As measured, HgCl (I4/mmm) has a formation enthalpy of -0.686 eV/atom (298 K). When HgCl (Immm) is calculated with r2SCAN+rVV10, the formation energy is -0.74 eV per atom. When BeCu2SiTe4 (No. 121) is calculated with r2SCAN+rVV10, the formation energy is -0.17 eV per atom. We ran r2SCAN+rVV10 on Th2N2Po (No. 139) and found that its formation energy is -2.02 eV per atom. When Hg2OF2 (No. 12) is calculated with DFT-r2SCAN, the formation energy is -1.13 eV per atom.